Calculations on the (1 1 0) Ag₃Au₄ surface (Immm) (film thickness 11.7 Å) with r2SCAN+SOC yield a work function of 4.8 eV. With PBEsol, we obtain for the (001) surface of V11Mo (Immm) (19.0 Å film) a work function of 4.9 eV. With LDA, we obtain for a sheet of In₂Sb₂Se₃Te₃ (P1) (1-layer) (remark: doubtful) a work function of 5.4 eV. With r2SCAN, we obtain for a (110) film of Ni₃Sr₂ (≈9 Å thick, Sr → Ba substitution at the outermost Sr sites) a work function of 2.3 eV. Calculations on a (100) film of CaRuSn (about 9 Å thick (on the ordered crystal's own axes), with Cd for the outermost Ca) with r2SCAN (remark: doubtful: a label or description may not fit the structure that was computed) yield a work function of 4.3 eV. Calculations on the (0 1 0) GaZn₂Rh surface (P2₁/m) (film thickness 6.2 Å) with r2SCAN yield a work function of 4.6 eV. With r2SCAN, we obtain for the (1 1 1) Ni₆BSn₂ surface (Fm3̄m) (film thickness 8.7 Å) a work function of 4.8 eV. Calculations on the (1 0 0) Pd₂LaSbP surface (P4/nmm) (film thickness 6.7 Å) with r2SCAN+SOC yield a work function of 4.1 eV. Calculations on a (100) film of Zn₅Au₂Co (film thickness ~8 Å, plane indexed on the ordered lattice) with SOGGA yield a work function of 4.4 eV. With PBEsol, we obtain for the (0 1 0) CuPtLa₂Ge₄ surface (Amm2) (film thickness 4.3 Å) a work function of 3.6 eV. With HSE06, we obtain for the (1 0 0) GaRh₂CaGe surface (I4mm) (film thickness 4.2 Å) a work function of 4.1 eV. Calculations on the (1 1 0) InZnLa₂ surface (P4/mmm) (film thickness 13.3 Å) with vdW-DF2 yield a work function of 3.5 eV. Calculations on Pb_In in a sheet of GaInSeTe (substitution level 1/9) with r2SCAN+rVV10 (remark: doubtful) yield a work function of 4.4 eV. With r2SCAN, we obtain for the (1 1 0) CuCo₄Ti₅ surface (P4/mmm) (film thickness 6.2 Å) (remark: doubtful) a work function of 4.1 eV. Calculations on the (1 0 0) NiFeCaSi₂ surface (I4̄m2) (film thickness 11.6 Å) with LDA yield a work function of 4.2 eV. Calculations on the (11-20) surface of MgHfAs2 (R3m) (7.6 Å film) with PBEsol yield a work function of 4.3 eV.